First-principles data

crystal, space group, case, functional, electron affinity [eV], lab value
wurtzite BeO, P63mc, "(11-20) surface, 13.5 Å film", PW91, 1.4, BeO (P63mc): electron affinity 1.5 eV